Simulation summary

Ti2SnSb3 (Fmm2) / r²SCAN / width of the hyperbolic range of photon energy 0.00 eV / chroma C* 1 / lightness L* 79 / redness a* 0.00 / yellowness b* 0.00 / least plasma energy over polarisations 2.69 eV
VReRhGa (F-43m, No. 216) / r²SCAN / resistivity at 300 K of a square wire 8 nm wide in r2SCAN 112.9 μΩ cm